Calculated properties

formula; space group; system; experiment; functional; work function Φ [eV]
vulcanite (cupric telluride); -; 2D sheet, layer count 2; -; PBE+D3(BJ); 4.33
trigonal tellurium(10-11) surface; -; 14.8-Å-thick slab; Te (P3121): work function = 4.7 eV (contact potential); PBEsol; 4.61
MgHgS2; P4/mmm; (110) surface, 10.9 Å film; -; r2SCAN; 5.02
MoW2(10-10) surface; P-3m1; 15.4-Å-thick slab; -; r2SCAN; 4.32